SnScMg2 (P4/mmm), (001) in-plane biaxial strain of +1.2% by SG4 → volume 21.7 Å³/atom
Ag2BaSi2 (I4/mmm) by SevenNet-l3i5 (machine-learned potential) → volume 22.2 Å³/atom